Simulation summary

| formula | symmetry | case | method | volume per atom [Å³/atom] |
|---|---|---|---|---|
| rhombohedral Pb4 Se2 Sn3 Te5 | R3m, rhombohedral | -0.75% biaxial strain in the (0001) plane | DFT (PBEsol) | 30.7 |
| cubic Al1 Ir4 Nb1 | F-43m, cubic | - | DFT (PBEsol) | 15.7 |